{"compound": "CoFe", "space_group": "Pm-3m", "system": "(110) surface, 5.9 Å film", "method": "r2SCAN", "work function [eV]": 4.9}
{"compound": "rhombohedral BeGeAs₂", "space_group": "R3m, No. 160", "system": "(112̄0) face, 5.8 Å film", "method": "RPBE", "work function [eV]": 5.2}
{"compound": "rhombohedral intermetallic FePd", "space_group": "R3̄m, No. 166", "system": "(112̄0) face, 6.7 Å film", "method": "PBEsol", "work function [eV]": 4.5}
{"compound": "C11b Hf₂Cu", "system": "(100) face, 6.3 Å film", "method": "PBE", "work function [eV]": 3.4}
{"compound": "ThSbTe", "space_group": "P4/nmm", "system": "(100) surface, 4.4 Å film", "method": "r2SCAN", "work function [eV]": 4.5}
{"compound": "monoclinic zirconium titanium silicide (ZrTiSi₂)", "space_group": "P2₁/m, No. 11", "system": "(010) face, 7.4 Å film", "method": "PW91", "work function [eV]": 3.7}
{"compound": "zirconium ruthenium tungsten silicide (Zr₃RuW₂Si₃)", "system": "thin film exposing the (010) face, about 12 Å thick ({10-10} on the underlying hexagonal axes)", "method": "revPBE", "work function [eV]": 3.4}
{"compound": "tetragonal vanadium manganese phosphide (VMnP)", "space_group": "P4/nmm, No. 129", "system": "(100) face, 8.7 Å film", "method": "WC", "remark": "doubtful", "work function [eV]": 4.4}
{"compound": "rhombohedral vanadium tantalum carbide (VTaC₂)", "space_group": "R3̄m, No. 166", "system": "(101̄0) face, 4.4 Å film", "method": "PBE", "work function [eV]": 4.5}
{"compound": "tetragonal vanadium niobium oxide (VNbO₄)", "space_group": "I4̄m2, No. 119", "system": "(100) face, 5.8 Å film", "method": "PBEsol", "work function [eV]": 3.9}
{"compound": "Fe2Ni3", "space_group": "C2/m", "system": "(100) surface, 10.8 Å film", "method": "PBE", "work function [eV]": 4.5}
{"compound": "anti-CdI2-type Ti₂O", "system": "(101̄0) face, 15.5 Å film", "method": "LDA", "work function [eV]": 3.4}
{"compound": "covellite CuS", "space_group": "P63/mmc", "system": "(0001) surface, 22.0 Å film", "method": "PBEsol", "work function [eV]": 3.8}
{"compound": "alpha-ZrSi", "space_group": "Pnma, No. 62", "system": "(001) face, 10.6 Å film", "method": "PBEsol", "work function [eV]": 3.9}
{"compound": "trigonal sodium titanium tungsten oxide (NaTiWO₄)", "space_group": "P3m1, No. 156", "system": "ultrathin sheet, 1 layer", "method": "HSE06", "remark": "doubtful: this k-mesh is coarse for a metal", "work function [eV]": 7.0}
{"compound": "orthorhombic lanthanum titanium germanide (LaTiGe₂)", "space_group": "Cmcm, No. 63", "system": "(001) face, 6.2 Å film", "method": "LDA", "work function [eV]": 3.6}
{"compound": "MgAgAs-type TiPtGe", "system": "(110) face, 6.3 Å film", "method": "LDA", "work function [eV]": 4.6}
{"compound": "rhombohedral indium gallium telluride (InGaTe₂)", "space_group": "R3̄m, No. 166", "system": "(112̄0) face, 6.4 Å film", "method": "PBE", "work function [eV]": 4.3}
{"compound": "GeSe", "system": "Al substituting for Ge in a sheet, 12.5% Al", "method": "HSE06", "remark": "doubtful", "work function [eV]": 3.5}
{"compound": "monoclinic titanium iridium oxide (TiIrO₄)", "space_group": "P2₁/c, No. 14", "system": "(010) face, 6.9 Å film", "method": "PBEsol", "work function [eV]": 6.6}
{"compound": "MgFeClBr₃", "system": "ultrathin sheet", "method": "PBE", "work function [eV]": 5.2}
{"compound": "intermetallic PdAu", "system": "thin film exposing the (112̄0) face, about 7 Å thick ({110} on the underlying cubic axes), with Pt for the outermost Pd", "method": "PBE", "work function [eV]": 5.1}
{"compound": "cubic vanadium ruthenium silicide (VRuSi)", "space_group": "F4̄3m, No. 216", "system": "(110) face, 8.0 Å film", "method": "PBEsol", "work function [eV]": 4.3}
{"compound": "tantalum nitride (TaN)", "system": "thin film exposing the (112̄0) face, about 7 Å thick", "method": "revPBE", "work function [eV]": 4.3}
{"compound": "rhombohedral tin magnesium titanium telluride (SnMgTiTe₄)", "space_group": "R3m, No. 160", "system": "ultrathin sheet, 1 layer", "method": "LDA", "remark": "doubtful", "work function [eV]": 5.1}
{"compound": "monoclinic intermetallic PtCu₅", "space_group": "C2/m, No. 12", "system": "(100) face, 20.9 Å film", "method": "r2SCAN", "work function [eV]": 4.5}
{"compound": "hexagonal In", "space_group": "P6₃/mmc, No. 194", "system": "(101̄0) face, 8.7 Å film", "method": "PBEsol", "work function [eV]": 4.1, "measured": "In (tetragonal, I4/mmm): work function = 4.12 eV"}
{"compound": "orthorhombic PtSi", "system": "(100) face, 8.5 Å film", "method": "PBE", "work function [eV]": 4.9, "measured": "PtSi (Pnma): work function = 4.97 eV"}
{"compound": "intermetallic PtAgCuZn", "system": "thin film exposing the (110) face, about 9 Å thick (on the ordered crystal's own axes), with Pd for the outermost Ag", "method": "r2SCAN", "work function [eV]": 4.9}
{"compound": "orthorhombic Cu₂GeSe₃", "space_group": "Imm2, No. 44", "system": "(010) face, 17.8 Å film", "method": "PBE", "work function [eV]": 4.8}
{"compound": "Hf4TiC5", "space_group": "C2/m", "system": "(100) surface, 9.3 Å film", "method": "PBEsol", "work function [eV]": 3.8}
{"compound": "trigonal Ti₃CN₂", "space_group": "P3̄m1, No. 164", "system": "(101̄0) face, 7.8 Å film", "method": "PBEsol", "work function [eV]": 3.9}